DFT results

[r2SCAN meta-GGA] α-GeTe [R3m, no. 160], (0001) biaxial strain, ε = -2%: out-of-plane strain ε⊥ for the (0001) orientation = 2.645 %